Simulation summary

r2SCAN-D4//ωB97X-D3(BJ) predicts that the gas-phase dissociative electron attachment e⁻ + GaH2(OMe) → GaH(OMe) + H⁻ (remark: not checked against measurements) has a thermochemical threshold energy at 0 K of 2.56 eV.

PBE0-D3(BJ)//ωB97X-D3(BJ) gives the gas-phase EI fragmentation InCl(AsH3) + e⁻ → [In(AsH3)]⁺ + Cl + 2e⁻ (remark: not checked against measurements) a thermochemical threshold energy at 0 K of 9.70 eV.

B2GP-PLYP-D3(BJ)//ωB97X-D3(BJ) predicts that the gas-phase dissociative ionization e⁻ + AlCl3(SMe2) → AlCl2(SMe2)⁺ + Cl + 2 e⁻ (remark: not checked against measurements) has a thermochemical threshold energy at 0 K of 11.18 eV.

ωB97M-V//ωB97X-D3(BJ) predicts that the gas-phase ion-pair formation e⁻ + CF3OCHF2 → CF3OCHF⁺ + F⁻ + e⁻ (parent molecule: difluoromethyl trifluoromethyl ether) (remark: not checked against measurements) has a thermochemical threshold energy at 0 K of 9.75 eV.

r2SCAN-D4//ωB97X-D3(BJ) gives the dissociative attachment process e + SnS2 → S + SnS⁻ in the gas phase (remark: not checked against measurements) a thermochemical threshold energy at 0 K of 1.46 eV.

CCSD(T)//ωB97X-D3(BJ) predicts that the gas-phase ion-pair formation e⁻ + B(vinyl)Cl2 → BCl2⁺ + C2H3⁻ + e⁻ (remark: not checked against measurements) has a thermochemical threshold energy at 0 K of 11.64 eV.

CCSD(T)//ωB97X-D3(BJ) gives the gas-phase EI fragmentation CClBr + e⁻ → [CBr]⁺ + Cl + 2e⁻ a thermochemical threshold energy at 0 K of 11.96 eV.

r2SCAN-D4//ωB97X-D3(BJ) predicts that Br⁻ formation from gaseous CBr3I by electron-induced ion-pair dissociation, leaving CBr2I⁺ (remark: not checked against measurements) has a thermochemical threshold energy at 0 K of 6.39 eV.

PBE0-D3(BJ)//ωB97X-D3(BJ) gives the formation of the SiO(OH)⁺/OH⁻ ion pair in electron collisions with free SiO(OH)2 molecules (remark: not checked against measurements) a thermochemical threshold energy at 0 K of 12.90 eV.

ωB97M-V//ωB97X-D3(BJ) predicts that dissociative ionization of gaseous ZrCl(OH)3 into Zr(OH)3 + Cl⁺ + 2 e⁻ by electron impact (remark: not checked against measurements) has a thermochemical threshold energy at 0 K of 18.14 eV.

ωB97M-V//ωB97X-D3(BJ) predicts that the gas-phase dissociative ionization e⁻ + C2H5Br → CH2Br + CH3⁺ + 2 e⁻ (parent molecule: bromoethane) has a thermochemical threshold energy at 0 K of 13.57 eV.

CCSD(T)//ωB97X-D3(BJ) predicts that dissociative ionization of gaseous GeHF into GeF + H⁺ + 2 e⁻ by electron impact (remark: not checked against measurements) has a thermochemical threshold energy at 0 K of 16.44 eV.